DFT results

hydroxylated α-cristobalite SiO2(101) with 4.9 single silanols per nm², reaction O-HfI3* + H → O-HfI2* + HI (ligand's removal by a hydrogen atom; following O-H* + HfI4 → O-HfI3* + HI; the grafted Hf is bonded to one O and one OH of the surface), 1.63 nm² surface cell
functional: r²SCAN+rVV10
remark: not checked against measurements; no saddle was found
activation barrier (from the start of the path): 0.00 eV
overall barrier (largest rise from any state to a later one, desorption included): 0.80 eV